Simulation summary

Experimentally, Al2La (Fd-3m) has a = 8.16 Å (C15 (Cu2Mg type)). When cubic Laves phase Al2La is calculated with LAK, the cell parameter a is 8.193 angstrom.